First-principles data

Formula	Space group	Case	Functional	Remark	Result
phosphorus-doped oxide (PSG) with 1 P per 8 Si (Si₃₂P₄O₇₄ cell)	-	reaction P-O + H2S → P-SH + H-O of one molecule with one P-O bond, one representative 1.56 Å P–O bond in a 153° P–O–Si linkage, with 4 O ligands on the attacked P and 1 P and 1 Si on the leaving O	PBE0-D3(BJ) on r2SCAN+rVV10 geometries	not checked against measurements; the glass is a bond-switching model	insertion energy of the intact molecule from the gas phase to a site beside the bond in the empty glass 0.27 eV
Ir	Fm-3m	randomly placed In atoms on Ir sites, 2.9 per 100 lattice sites, atoms at rest, averaged over directions	r2SCAN + Kubo-Greenwood on PBEsol geometries	-	residual resistivity ρ_0 11.7 uOhm cm; ρ_res/c (c = defect concentration) 4.1 μΩ cm per % of sites